tetragonal SrTiO₃(001), SrO-ended, hydroxylated and restructured, bearing OH bridged between two Sr as well as lattice OH, with 3.3 OH nm⁻² replaced by Br (A = 1.21 nm² per surface cell) was studied in r2SCAN+rVV10 (remark: from a provisional projection), where its mean Br-Sr ICOHP for added Br bonded to 2 Sr equals -1.05 eV and its ICOBI bond index of the Br–Sr bonds, averaged over added Br with Sr coordination number 2 equals 0.18.